Relaxed structures from a DFT study of SiMe3(NMe2) adsorbed on bare IrO2(110)

They can include metastable forms and reference structures, such as a clean host or a free molecule. Learned potentials proposed many of the starting structures, and made any amorphous part.

A slab (C5H15Ir36NO72Si), relaxed in r2SCAN+rVV10 with the first 36 atoms held:
130
Lattice="11.395 0 0 -4.3741 10.5221 0 0 0 30" pbc="T T F"
O 0 0 5
O 8.767 1.754 5
O 6.139 3.507 5
O 3.51 5.261 5
O 0.882 7.015 5
O -1.746 8.768 5
O 2.398 0.747 6.21
Ir 4.383 0.877 6.21
Ir 10.081 0.877 6.21
O 6.369 1.006 6.21
O -0.23 2.501 6.21
Ir 1.755 2.631 6.21
Ir 7.453 2.631 6.21
O 3.741 2.76 6.21
O 8.537 4.255 6.21
Ir -0.873 4.384 6.21
Ir 4.824 4.384 6.21
O 1.113 4.513 6.21
O 5.908 6.008 6.21
Ir 2.196 6.138 6.21
Ir 7.894 6.138 6.21
O -1.516 6.267 6.21
O 3.28 7.762 6.21
Ir -0.432 7.891 6.21
Ir 5.266 7.891 6.21
O 7.251 8.021 6.21
O 0.652 9.516 6.21
Ir -3.06 9.645 6.21
Ir 2.638 9.645 6.21
O 4.623 9.774 6.21
O 0 0 7.419
O 8.767 1.754 7.419
O 6.139 3.507 7.419
O 3.51 5.261 7.419
O 0.882 7.015 7.419
O -1.746 8.768 7.419
O 4.525 1.083 8.12
O 1.873 2.821 8.123
O -0.773 4.565 8.134
O 8.02 6.325 8.139
O 5.395 8.057 8.132
O 2.78 9.85 8.121
Ir 5.741 0.06 9.334
O 2.026 0.19 9.273
Ir 3.112 1.814 9.331
O -0.604 1.95 9.282
Ir 0.475 3.574 9.341
O 8.167 3.709 9.3
O 5.546 5.453 9.295
O 2.909 7.204 9.277
Ir 3.996 8.828 9.339
O 0.281 8.957 9.273
Ir 0.041 0.066 9.365
O 6.826 1.688 9.443
Ir 8.811 1.821 9.369
O 4.196 3.442 9.436
Ir 6.183 3.572 9.366
O 1.569 5.194 9.425
Ir -2.154 5.331 9.371
Ir 3.556 5.326 9.365
O -1.061 6.95 9.425
Ir 0.924 7.076 9.363
Ir 6.633 7.072 9.368
O 7.705 8.705 9.434
Ir -1.704 8.832 9.361
O 5.077 10.457 9.44
O 4.321 0.781 10.545
O 1.695 2.54 10.538
O 2.577 9.547 10.548
O -0.873 4.387 10.582
O 7.915 6.177 10.63
O 5.212 7.811 10.565
O 0.085 0.143 11.315
O 8.87 1.902 11.318
O 6.232 3.647 11.31
O 3.61 5.412 11.312
O 0.977 7.151 11.315
O -1.648 8.919 11.31
Ir 4.487 1.025 12.449
Ir 1.852 2.781 12.433
Ir 10.18 1.026 12.549
O 6.471 1.137 12.491
Ir 7.543 2.765 12.534
O 3.827 2.898 12.488
Ir -0.784 4.541 12.519
Ir 4.912 4.519 12.532
O 1.222 4.656 12.48
Ir 2.297 6.282 12.541
O -1.429 6.437 12.528
Ir -0.328 8.044 12.533
Ir 5.367 8.042 12.47
O 7.346 8.186 12.525
Ir -2.961 9.806 12.53
Ir 2.744 9.79 12.45
O 4.723 9.919 12.531
O 2.496 0.904 12.578
O -0.131 2.649 12.588
O 8.607 4.403 12.623
O 5.995 6.15 12.624
Ir 7.982 6.299 12.636
O 3.382 7.904 12.61
O 0.759 9.66 12.58
O 0.097 0.139 13.714
O 8.847 1.89 13.722
O 6.14 3.501 13.682
O 3.588 5.369 13.714
O 0.959 7.125 13.714
O -1.622 8.96 13.696
H -0.348 5.201 14.197
H 9.762 3.78 14.619
C -0.986 4.606 14.935
H 5.912 5.772 14.888
N 7.936 6.419 14.882
H 6.573 8.053 14.914
H -3.11 8.522 15.021
H 7.076 4.489 15.214
C 7.55 7.789 15.332
C 6.844 5.533 15.394
H -0.705 8.088 15.428
H -0.208 4.166 15.566
Si -1.934 5.945 15.843
C -0.883 7.409 16.256
H 7.445 7.796 16.423
H 6.706 5.709 16.462
H 0.085 7.032 16.598
H -1.336 7.972 17.076
H 8.441 4.209 17.351
C 8.951 5.166 17.463
H -1.519 4.99 18.021
H 8.331 5.823 18.076

A slab (C5H15Ir36NO72Si), relaxed in r2SCAN+rVV10 with the first 36 atoms held:
130
Lattice="11.395 0 0 -4.3741 10.5221 0 0 0 30" pbc="T T F"
O 0 0 5
O 8.767 1.754 5
O 6.139 3.507 5
O 3.51 5.261 5
O 0.882 7.015 5
O -1.746 8.768 5
O 2.398 0.747 6.21
Ir 4.383 0.877 6.21
Ir 10.081 0.877 6.21
O 6.369 1.006 6.21
O -0.23 2.501 6.21
Ir 1.755 2.631 6.21
Ir 7.453 2.631 6.21
O 3.741 2.76 6.21
O 8.537 4.255 6.21
Ir -0.873 4.384 6.21
Ir 4.824 4.384 6.21
O 1.113 4.513 6.21
O 5.908 6.008 6.21
Ir 2.196 6.138 6.21
Ir 7.894 6.138 6.21
O -1.516 6.267 6.21
O 3.28 7.762 6.21
Ir -0.432 7.891 6.21
Ir 5.266 7.891 6.21
O 7.251 8.021 6.21
O 0.652 9.516 6.21
Ir -3.06 9.645 6.21
Ir 2.638 9.645 6.21
O 4.623 9.774 6.21
O 0 0 7.419
O 8.767 1.754 7.419
O 6.139 3.507 7.419
O 3.51 5.261 7.419
O 0.882 7.015 7.419
O -1.746 8.768 7.419
O 4.505 1.058 8.124
O 1.88 2.821 8.128
O -0.745 4.573 8.128
O 8.015 6.32 8.125
O 5.402 8.099 8.123
O 2.777 9.85 8.123
Ir 5.741 0.059 9.339
O 2.025 0.194 9.286
Ir 3.109 1.816 9.342
O -0.598 1.951 9.291
Ir 0.484 3.571 9.348
O 8.169 3.698 9.286
Ir -2.145 5.322 9.342
O 5.535 5.45 9.28
Ir 6.617 7.077 9.339
O 2.908 7.204 9.279
Ir 3.992 8.829 9.341
O 0.28 8.957 9.28
Ir 0.043 0.065 9.37
O 6.824 1.686 9.442
Ir 8.811 1.818 9.37
O 4.198 3.438 9.43
Ir 6.183 3.57 9.369
O 1.567 5.195 9.421
Ir 3.552 5.322 9.365
O -1.065 6.95 9.43
Ir 0.923 7.077 9.365
O 7.704 8.702 9.442
Ir -1.705 8.833 9.369
O 5.078 10.456 9.448
O 4.327 0.786 10.552
O 1.764 2.619 10.568
O -0.887 4.387 10.568
O 7.831 6.05 10.552
O 5.204 7.799 10.557
O 2.576 9.552 10.557
O 0.093 0.132 11.322
O 8.853 1.891 11.322
O 6.234 3.646 11.323
O 3.609 5.401 11.318
O 0.974 7.16 11.318
O -1.655 8.91 11.323
Ir 4.483 1.022 12.454
Ir 10.171 1.011 12.541
O 6.463 1.145 12.524
O -0.143 2.632 12.534
Ir 1.85 2.777 12.518
O 3.853 2.897 12.509
Ir -0.774 4.528 12.518
Ir 4.923 4.526 12.55
O 1.214 4.665 12.456
Ir 2.291 6.28 12.54
Ir 7.99 6.285 12.454
O -1.432 6.423 12.508
Ir 5.362 8.036 12.464
O 7.343 8.161 12.524
Ir 2.734 9.79 12.464
O 4.714 9.911 12.53
O 2.498 0.886 12.616
Ir 7.545 2.775 12.555
O 8.626 4.4 12.615
O 6.005 6.15 12.602
O 3.373 7.902 12.601
Ir -0.339 8.037 12.55
O 0.745 9.66 12.602
Ir -2.962 9.786 12.555
O 0.075 0.121 13.723
O 8.85 1.87 13.723
O 6.215 3.625 13.724
O 3.585 5.379 13.716
O 0.962 7.129 13.717
O -1.667 8.884 13.724
H 2.107 3.137 14.25
H -0.54 4.905 14.249
H 0.764 1.89 14.792
H -1.177 3.186 14.79
C 1.373 2.735 15.115
C -0.631 4.072 15.114
N 0.65 3.823 15.647
H 2.161 2.388 15.785
H -1.255 4.667 15.783
H 3.484 5.122 15.917
H 0.761 6.94 15.921
C 3.145 4.78 16.898
C 0.573 6.492 16.9
Si 1.293 4.786 17.012
H 3.58 3.797 17.089
H -0.504 6.514 17.086
H 3.548 5.458 17.656
H 1.039 7.123 17.663
H 1.102 2.905 18.625
H -0.369 3.88 18.622
C 0.721 3.928 18.569
H 1.073 4.461 19.456

A slab (C5H15Ir36NO72Si), relaxed in r2SCAN+rVV10 with the first 36 atoms held:
130
Lattice="11.395 0 0 -4.3741 10.5221 0 0 0 30" pbc="T T F"
O 0 0 5
O 8.767 1.754 5
O 6.139 3.507 5
O 3.51 5.261 5
O 0.882 7.015 5
O -1.746 8.768 5
O 2.398 0.747 6.21
Ir 4.383 0.877 6.21
Ir 10.081 0.877 6.21
O 6.369 1.006 6.21
O -0.23 2.501 6.21
Ir 1.755 2.631 6.21
Ir 7.453 2.631 6.21
O 3.741 2.76 6.21
O 8.537 4.255 6.21
Ir -0.873 4.384 6.21
Ir 4.824 4.384 6.21
O 1.113 4.513 6.21
O 5.908 6.008 6.21
Ir 2.196 6.138 6.21
Ir 7.894 6.138 6.21
O -1.516 6.267 6.21
O 3.28 7.762 6.21
Ir -0.432 7.891 6.21
Ir 5.266 7.891 6.21
O 7.251 8.021 6.21
O 0.652 9.516 6.21
Ir -3.06 9.645 6.21
Ir 2.638 9.645 6.21
O 4.623 9.774 6.21
O 0 0 7.419
O 8.767 1.754 7.419
O 6.139 3.507 7.419
O 3.51 5.261 7.419
O 0.882 7.015 7.419
O -1.746 8.768 7.419
O 4.244 0.659 8.122
O 1.635 2.462 8.126
O -1.021 4.173 8.123
O 7.787 5.969 8.129
O 5.129 7.685 8.123
O 2.498 9.431 8.124
O 6.738 1.558 9.262
Ir 3.03 1.69 9.333
O 4.109 3.316 9.271
Ir 0.383 3.444 9.343
O 1.467 5.067 9.286
O -1.147 6.81 9.296
Ir 6.535 6.948 9.341
O 7.625 8.569 9.282
Ir 3.907 8.7 9.341
O 4.994 10.322 9.263
Ir 1.283 10.457 9.341
O 1.947 0.061 9.441
Ir 8.722 1.682 9.357
O -0.686 1.807 9.425
Ir 6.092 3.439 9.358
O 8.074 3.566 9.425
Ir 3.457 5.197 9.362
Ir 9.167 5.186 9.35
O 5.448 5.324 9.438
Ir 0.831 6.947 9.38
Ir -1.784 8.695 9.375
Ir 6.981 10.447 9.354
O 2.817 7.08 9.457
O 0.198 8.831 9.46
O 1.82 2.731 10.537
O 4.447 0.972 10.551
O -0.918 4.325 10.58
O 7.943 6.213 10.562
O 5.317 7.962 10.558
O 2.702 9.734 10.558
O 8.653 1.588 11.305
O 6.04 3.347 11.305
O 3.422 5.118 11.315
O -1.836 8.62 11.346
O 6.896 10.347 11.3
O 0.762 6.832 11.358
Ir 1.639 2.45 12.424
O 2.268 0.583 12.457
Ir 4.268 0.688 12.458
Ir 9.958 0.713 12.528
O -0.34 2.329 12.474
Ir 7.34 2.46 12.531
O 8.422 4.088 12.501
Ir 4.726 4.2 12.535
O 5.798 5.837 12.522
Ir 7.775 5.963 12.464
Ir 5.15 7.716 12.465
Ir -3.216 9.507 12.534
Ir 2.529 9.47 12.466
O 6.258 0.836 12.589
O 3.626 2.583 12.584
Ir -0.973 4.227 12.568
O 1.027 4.326 12.612
Ir 2.128 5.929 12.555
O 3.17 7.593 12.576
Ir -0.546 7.723 12.562
O 7.135 7.852 12.641
O 0.562 9.334 12.564
O 4.514 9.605 12.602
O -1.648 6.113 12.669
O 8.661 1.596 13.711
O 6.046 3.352 13.709
O 3.451 5.092 13.718
O 6.912 10.404 13.715
O 0.708 6.701 13.907
O -1.848 8.7 13.867
H -0.867 10.509 14.36
N -0.865 4.302 14.702
C -1.319 9.588 14.818
H 0.728 2.889 14.854
H 8.657 5.298 14.922
H -0.914 2.206 14.976
H 8.587 3.517 14.962
C -0.279 3.045 15.249
Si 0.2 5.773 15.182
C 9.155 4.391 15.272
H -0.52 9.108 15.378
H 2.332 4.508 15.526
H -2.122 9.939 15.471
H -1.734 7.203 15.938
C 1.687 5.172 16.099
H -0.207 3.113 16.338
H 2.292 6.052 16.337
H 9.202 4.424 16.363
C -0.828 6.773 16.363
H -0.209 7.577 16.765
H 1.402 4.698 17.041
H -1.112 6.146 17.211

A slab (C5H15Ir36NO72Si), relaxed in r2SCAN+rVV10 with the first 36 atoms held:
130
Lattice="11.395 0 0 -4.3741 10.5221 0 0 0 30" pbc="T T F"
O 0 0 5
O 8.767 1.754 5
O 6.139 3.507 5
O 3.51 5.261 5
O 0.882 7.015 5
O -1.746 8.768 5
O 2.398 0.747 6.21
Ir 4.383 0.877 6.21
Ir 10.081 0.877 6.21
O 6.369 1.006 6.21
O -0.23 2.501 6.21
Ir 1.755 2.631 6.21
Ir 7.453 2.631 6.21
O 3.741 2.76 6.21
O 8.537 4.255 6.21
Ir -0.873 4.384 6.21
Ir 4.824 4.384 6.21
O 1.113 4.513 6.21
O 5.908 6.008 6.21
Ir 2.196 6.138 6.21
Ir 7.894 6.138 6.21
O -1.516 6.267 6.21
O 3.28 7.762 6.21
Ir -0.432 7.891 6.21
Ir 5.266 7.891 6.21
O 7.251 8.021 6.21
O 0.652 9.516 6.21
Ir -3.06 9.645 6.21
Ir 2.638 9.645 6.21
O 4.623 9.774 6.21
O 0 0 7.419
O 8.767 1.754 7.419
O 6.139 3.507 7.419
O 3.51 5.261 7.419
O 0.882 7.015 7.419
O -1.746 8.768 7.419
O 4.257 0.687 8.114
O 1.677 2.511 8.127
O -0.976 4.24 8.129
O 7.767 5.947 8.128
O 5.173 7.741 8.129
O 2.557 9.527 8.127
O 6.737 1.578 9.301
Ir 3.052 1.692 9.338
O 4.127 3.319 9.301
Ir 0.408 3.456 9.336
O 1.492 5.082 9.299
O -1.143 6.837 9.299
O 7.634 8.584 9.298
Ir 3.917 8.717 9.336
O 5.003 10.344 9.299
Ir 1.273 10.482 9.338
O 1.951 0.079 9.407
Ir 8.727 1.703 9.364
O -0.678 1.832 9.422
Ir 6.106 3.458 9.38
O 8.09 3.585 9.427
Ir 3.479 5.205 9.364
Ir 9.165 5.218 9.351
O 5.462 5.339 9.427
Ir 0.847 6.964 9.366
Ir 6.556 6.958 9.351
O 2.834 7.092 9.422
Ir -1.78 8.718 9.365
O 0.206 8.846 9.407
Ir 6.987 10.47 9.366
O 4.36 0.842 10.541
O -0.82 4.455 10.549
O 5.312 7.969 10.549
O 1.803 2.684 10.552
O 7.882 6.121 10.584
O 2.668 9.709 10.553
O 8.691 1.622 11.319
O 3.419 5.141 11.319
O 0.806 6.918 11.317
O -1.813 8.668 11.321
O 6.961 10.414 11.318
O 6.064 3.395 11.356
Ir 10.018 0.748 12.547
O -0.294 2.382 12.537
Ir 1.69 2.506 12.463
O 8.482 4.12 12.54
Ir -0.942 4.265 12.451
O 5.805 5.907 12.546
Ir 2.102 6.03 12.546
O 3.195 7.657 12.537
Ir -0.51 7.78 12.549
Ir 5.183 7.781 12.453
Ir -3.133 9.53 12.55
Ir 2.548 9.537 12.464
O 2.326 0.633 12.572
Ir 4.313 0.771 12.642
O 6.299 0.896 12.62
Ir 7.421 2.49 12.55
O 3.666 2.653 12.619
Ir 4.707 4.301 12.55
O 1.04 4.393 12.584
Ir 7.809 6.009 12.576
O -1.589 6.152 12.552
O 7.173 7.908 12.556
O 0.574 9.405 12.573
O 4.54 9.661 12.585
O 8.735 1.641 13.723
O 3.417 5.187 13.722
O 0.796 6.9 13.721
O -1.839 8.627 13.729
O 6.948 10.399 13.721
O 6.132 3.496 13.852
C 4.288 0.734 14.69
N 7.687 5.812 14.71
H -1.828 4.82 14.901
H 6.077 7.198 14.915
H -1.766 6.6 15.014
H 7.709 7.905 15.029
H -0.702 10.419 15.026
H 5.308 0.616 15.067
H 3.875 1.674 15.068
Si 6.665 4.301 15.193
C -2.334 5.712 15.282
C 7.091 7.05 15.294
H 8.58 2.763 15.648
H 4.519 5.504 15.628
C 7.716 3.153 16.186
C 5.199 4.85 16.172
H 7.084 2.293 16.43
H 4.636 3.944 16.415
H 9.007 5.625 16.37
H 7.035 6.959 16.381
H 8.036 3.605 17.127
H 5.493 5.318 17.114

A slab (C5H15Ir36NO72Si), relaxed in rev-vdW-DF2 with the first 36 atoms held:
130
Lattice="11.4679 0 0 -4.4021 10.5894 0 0 0 30.192" pbc="T T F"
O 0 0 5.032
O 8.823 1.765 5.032
O 6.178 3.529 5.032
O 3.533 5.295 5.032
O 0.888 7.06 5.032
O -1.757 8.824 5.032
O 2.413 0.752 6.25
Ir 4.411 0.883 6.25
Ir 10.146 0.883 6.25
O 6.41 1.012 6.25
O -0.232 2.517 6.25
Ir 1.766 2.648 6.25
Ir 7.501 2.648 6.25
O 3.765 2.778 6.25
O 8.592 4.282 6.25
Ir -0.879 4.412 6.25
Ir 4.855 4.412 6.25
O 1.12 4.542 6.25
O 5.946 6.046 6.25
Ir 2.21 6.177 6.25
Ir 7.944 6.177 6.25
O -1.526 6.307 6.25
O 3.301 7.812 6.25
Ir -0.435 7.941 6.25
Ir 5.3 7.941 6.25
O 7.297 8.072 6.25
O 0.656 9.577 6.25
Ir -3.08 9.707 6.25
Ir 2.655 9.707 6.25
O 4.653 9.837 6.25
O 0 0 7.467
O 8.823 1.765 7.467
O 6.178 3.529 7.467
O 3.533 5.295 7.467
O 0.888 7.06 7.467
O -1.757 8.824 7.467
O 4.576 1.125 8.185
O 1.915 2.892 8.19
O -0.743 4.655 8.206
O 8.11 6.419 8.214
O 5.469 8.161 8.2
O 2.821 9.946 8.186
O 2.05 0.211 9.318
O -0.596 1.982 9.328
O 8.232 3.752 9.348
O 5.595 5.508 9.342
O 2.941 7.269 9.322
O 0.295 9.034 9.318
Ir 0.053 0.086 9.428
Ir 5.79 0.08 9.4
Ir 3.145 1.846 9.397
Ir 8.88 1.853 9.431
Ir 0.492 3.616 9.411
Ir 6.235 3.614 9.428
Ir -2.155 5.385 9.444
Ir 3.591 5.379 9.427
Ir 0.943 7.141 9.425
Ir 6.686 7.138 9.439
Ir -1.702 8.909 9.424
Ir 4.035 8.905 9.406
O 6.882 1.718 9.525
O 4.237 3.483 9.52
O 1.593 5.248 9.511
O -1.054 7.017 9.512
O 7.768 8.783 9.52
O 5.122 10.545 9.524
O 4.357 0.798 10.615
O 1.714 2.561 10.609
O 5.247 7.872 10.636
O 2.6 9.62 10.618
O -0.875 4.416 10.66
O 7.968 6.227 10.713
O 0.104 0.174 11.393
O 8.944 1.942 11.396
O 6.29 3.699 11.387
O 3.655 5.478 11.39
O 1.006 7.229 11.391
O -1.638 9.011 11.386
Ir 4.537 1.064 12.547
Ir 1.888 2.83 12.527
Ir 2.781 9.886 12.548
Ir 10.266 1.066 12.636
O 6.53 1.172 12.608
Ir 7.612 2.814 12.62
O 3.871 2.944 12.603
Ir -0.766 4.601 12.605
Ir 4.964 4.58 12.619
O 1.253 4.712 12.579
Ir 2.333 6.355 12.627
O -1.421 6.509 12.61
Ir -0.309 8.13 12.616
Ir 5.418 8.129 12.566
O 7.406 8.27 12.629
Ir -2.959 9.903 12.616
O 4.768 10.013 12.645
O 2.536 0.945 12.682
O -0.105 2.7 12.686
O 8.685 4.466 12.713
O 6.052 6.227 12.727
Ir 8.05 6.371 12.729
O 3.425 7.992 12.713
O 0.787 9.757 12.683
O 0.119 0.174 13.808
O 8.929 1.942 13.816
O 6.204 3.561 13.776
O 3.632 5.437 13.808
O 0.981 7.199 13.805
O -1.611 9.048 13.788
H -0.34 5.277 14.289
H 9.85 3.821 14.72
C -0.968 4.657 15.031
H 5.953 5.885 15.011
N 8.002 6.484 14.996
H 6.664 8.152 15.033
H -3.07 8.589 15.143
H 7.095 4.559 15.311
C 6.891 5.615 15.508
C 7.642 7.865 15.454
H -0.725 8.158 15.553
H -0.172 4.22 15.657
Si -1.929 5.987 15.958
C -0.879 7.462 16.383
H 6.763 5.782 16.587
H 7.538 7.868 16.552
H 0.108 7.09 16.703
H -1.326 8.014 17.224
H 8.502 4.219 17.437
C 9.025 5.176 17.572
H -1.513 4.977 18.129
H 8.405 5.83 18.202

A slab (C5H15Ir36NO72Si), relaxed in vdW-DF2 with the first 36 atoms held:
130
Lattice="11.7722 0 0 -4.5189 10.8703 0 0 0 30.993" pbc="T T F"
O 0 0 5.166
O 9.057 1.812 5.166
O 6.342 3.623 5.166
O 3.626 5.435 5.166
O 0.911 7.247 5.166
O -1.804 9.058 5.166
O 2.477 0.772 6.416
Ir 4.528 0.906 6.416
Ir 10.415 0.906 6.416
O 6.58 1.039 6.416
O -0.238 2.584 6.416
Ir 1.813 2.718 6.416
Ir 7.7 2.718 6.416
O 3.865 2.851 6.416
O 8.82 4.396 6.416
Ir -0.902 4.529 6.416
Ir 4.984 4.529 6.416
O 1.15 4.662 6.416
O 6.104 6.207 6.416
Ir 2.269 6.341 6.416
Ir 8.155 6.341 6.416
O -1.566 6.474 6.416
O 3.389 8.019 6.416
Ir -0.446 8.152 6.416
Ir 5.44 8.152 6.416
O 7.491 8.287 6.416
O 0.674 9.831 6.416
Ir -3.161 9.964 6.416
Ir 2.725 9.964 6.416
O 4.776 10.098 6.416
O 0 0 7.665
O 9.057 1.812 7.665
O 6.342 3.623 7.665
O 3.626 5.435 7.665
O 0.911 7.247 7.665
O -1.804 9.058 7.665
O 4.667 1.112 8.408
O 1.941 2.931 8.413
O -0.788 4.738 8.431
O 8.3 6.55 8.442
O 5.588 8.339 8.424
O 2.867 10.168 8.409
O 2.091 0.197 9.592
O -0.625 2.013 9.602
O 8.435 3.83 9.621
O 5.729 5.632 9.615
O 3.006 7.442 9.596
O 0.289 9.254 9.592
Ir 0.04 0.065 9.684
Ir 5.929 0.06 9.658
Ir 3.212 1.873 9.657
Ir 9.1 1.878 9.687
Ir 0.492 3.689 9.67
Ir 6.385 3.687 9.685
Ir -2.23 5.505 9.706
Ir 3.671 5.5 9.684
Ir 0.953 7.309 9.682
Ir 6.849 7.303 9.7
Ir -1.762 9.123 9.681
Ir 4.127 9.119 9.663
O 7.048 1.74 9.762
O 4.332 3.552 9.759
O 1.619 5.364 9.754
O -1.098 7.179 9.757
O 7.959 8.991 9.762
O 5.243 10.8 9.762
O 4.473 0.82 10.911
O 1.762 2.632 10.907
O 5.386 8.08 10.93
O 2.67 9.879 10.913
O -0.914 4.508 10.954
O 8.162 6.366 11.012
O 0.078 0.132 11.704
O 9.148 1.944 11.707
O 6.425 3.75 11.699
O 3.719 5.574 11.703
O 1.002 7.378 11.701
O -1.713 9.203 11.697
Ir 4.621 1.044 12.899
Ir 1.903 2.856 12.883
Ir -0.82 4.669 12.933
O 1.25 4.789 12.949
Ir 5.528 8.294 12.913
Ir 2.819 10.099 12.899
O 2.568 0.919 13.041
Ir 10.503 1.042 12.989
O 6.667 1.157 12.972
O -0.144 2.719 13.041
Ir 7.781 2.84 12.974
O 3.941 2.975 12.971
Ir 5.063 4.654 12.973
Ir 2.361 6.476 12.981
O -1.483 6.627 12.979
Ir -0.35 8.297 12.969
O 7.568 8.439 12.998
O 0.771 9.969 13.039
Ir -3.071 10.114 12.971
O 4.86 10.228 13.003
O 8.888 4.532 13.068
O 6.18 6.346 13.087
Ir 8.235 6.49 13.084
O 3.482 8.156 13.065
O 0.088 0.129 14.185
O 9.127 1.934 14.19
O 6.355 3.634 14.156
O 3.698 5.538 14.185
O 0.985 7.359 14.18
O -1.694 9.227 14.166
H -0.483 5.232 14.805
H 10.041 3.901 15.284
H 6.134 5.989 15.45
N 8.186 6.607 15.498
H 6.846 8.286 15.487
C -1.092 4.726 15.603
H -3.21 8.727 15.612
H 7.263 4.68 15.797
C 7.808 8.017 15.926
C 7.044 5.726 15.98
H -0.717 8.206 15.975
H -0.32 4.307 16.255
Si -2.041 6.115 16.478
C -0.947 7.593 16.841
H 6.879 5.895 17.045
H 7.693 8.045 17.015
H -0.002 7.213 17.244
H -1.405 8.23 17.603
H 8.661 4.437 18.05
C 9.191 5.387 18.142
H -1.671 5.207 18.723
H 8.569 6.075 18.719

A slab (C5H15Ir36NO72Si), relaxed in rev-vdW-DF2 with the first 36 atoms held:
130
Lattice="11.4679 0 0 -4.4021 10.5894 0 0 0 30.192" pbc="T T F"
O 0 0 5.032
O 8.823 1.765 5.032
O 6.178 3.529 5.032
O 3.533 5.295 5.032
O 0.888 7.06 5.032
O -1.757 8.824 5.032
O 2.413 0.752 6.25
Ir 4.411 0.883 6.25
Ir 10.146 0.883 6.25
O 6.41 1.012 6.25
O -0.232 2.517 6.25
Ir 1.766 2.648 6.25
Ir 7.501 2.648 6.25
O 3.765 2.778 6.25
O 8.592 4.282 6.25
Ir -0.879 4.412 6.25
Ir 4.855 4.412 6.25
O 1.12 4.542 6.25
O 5.946 6.046 6.25
Ir 2.21 6.177 6.25
Ir 7.944 6.177 6.25
O -1.526 6.307 6.25
O 3.301 7.812 6.25
Ir -0.435 7.941 6.25
Ir 5.3 7.941 6.25
O 7.297 8.072 6.25
O 0.656 9.577 6.25
Ir -3.08 9.707 6.25
Ir 2.655 9.707 6.25
O 4.653 9.837 6.25
O 0 0 7.467
O 8.823 1.765 7.467
O 6.178 3.529 7.467
O 3.533 5.295 7.467
O 0.888 7.06 7.467
O -1.757 8.824 7.467
O 4.245 0.632 8.181
O 1.636 2.446 8.193
O -1.036 4.195 8.196
O 7.784 5.937 8.197
O 5.159 7.713 8.196
O 2.519 9.51 8.194
O 6.762 1.56 9.337
O 4.135 3.313 9.337
O 1.483 5.087 9.335
O -1.168 6.853 9.338
O 7.665 8.612 9.338
O 5.016 10.382 9.335
Ir 3.052 1.677 9.404
Ir 8.765 1.686 9.427
Ir 0.391 3.449 9.404
Ir 6.126 3.452 9.442
Ir 3.483 5.21 9.426
Ir 9.208 5.223 9.42
Ir 0.835 6.981 9.429
Ir 6.578 6.978 9.42
Ir -1.809 8.746 9.428
Ir 3.924 8.744 9.404
Ir 1.266 10.521 9.404
Ir 7.014 10.51 9.429
O 1.944 0.05 9.498
O -0.702 1.815 9.516
O 8.123 3.58 9.518
O 5.478 5.344 9.518
O 2.834 7.108 9.516
O 0.188 8.874 9.498
O 4.376 0.828 10.619
O 1.813 2.703 10.623
O -0.824 4.482 10.619
O 5.343 8.019 10.62
O 2.688 9.771 10.623
O 7.923 6.145 10.667
O 8.714 1.585 11.396
O 6.07 3.367 11.429
O 3.409 5.125 11.396
O 0.779 6.913 11.395
O -1.858 8.673 11.398
O 6.973 10.432 11.395
Ir -0.981 4.235 12.544
Ir 5.176 7.778 12.546
Ir 10.046 0.699 12.633
O -0.327 2.348 12.643
Ir 1.665 2.47 12.558
Ir 7.433 2.455 12.633
O 8.507 4.095 12.633
Ir 4.704 4.276 12.633
O 5.807 5.897 12.637
Ir 2.08 6.015 12.633
O 3.182 7.659 12.644
Ir -0.548 7.777 12.634
Ir -3.188 9.538 12.635
Ir 2.53 9.545 12.559
O 2.307 0.59 12.668
Ir 4.306 0.724 12.731
O 6.304 0.847 12.721
O 3.653 2.616 12.72
O 1.009 4.363 12.693
Ir 7.824 5.995 12.668
O -1.635 6.133 12.657
O 7.179 7.903 12.659
O 0.548 9.416 12.669
O 4.53 9.666 12.694
O 8.757 1.601 13.814
O 3.406 5.169 13.814
O 0.768 6.893 13.814
O -1.887 8.629 13.821
O 6.959 10.414 13.814
O 6.133 3.463 13.938
C 4.273 0.673 14.792
N 7.697 5.793 14.822
H -1.877 4.799 15.016
H 6.076 7.185 15.025
H -1.823 6.589 15.146
H -0.724 10.396 15.116
H 5.304 0.584 15.172
H 3.822 1.602 15.174
H 7.719 7.894 15.155
Si 6.667 4.266 15.299
C 9.073 5.69 15.404
C 7.094 7.03 15.411
H 8.586 2.705 15.745
H 4.507 5.476 15.737
C 7.72 3.102 16.291
C 5.19 4.812 16.282
H 7.077 2.242 16.543
H 4.622 3.899 16.526
H 9.009 5.599 16.5
H 7.036 6.932 16.506
H 8.049 3.56 17.235
H 5.491 5.28 17.231
